With transition-state theory on r2SCAN+rVV10, we obtain for the etch step (*Si)2(*SiCl)Si• + CH3Cl(g) → (*Si)2(*SiCl)SiCl + CH3(g) (the dangling bond taking Cl from CH3Cl) on dimer-reconstructed Si(100)-(2×1) surface with each dimer atom capped by one Cl (1.18 nm² slab cell) (remark: this method missed its lab check on barriers; semilocal DFT tends to lower or remove radicals' barriers) a log10 r (r in s⁻¹ per free site) from the gas phase at 1 Torr, 25 °C of 3.5, a log10 r (r in s⁻¹ per free site) from the gas phase at 1 Torr, 250 °C of 3.2, a log10 r (r in s⁻¹ per free site) from the gas phase at 1 Torr, 600 °C of 3.3, a log10(k/s⁻¹) from the adsorbed state at 25 °C of 9.4, a log10(k/s⁻¹) from the adsorbed state at 250 °C of 10.7 and a log10(k/s⁻¹) from the adsorbed state at 600 °C of 11.4.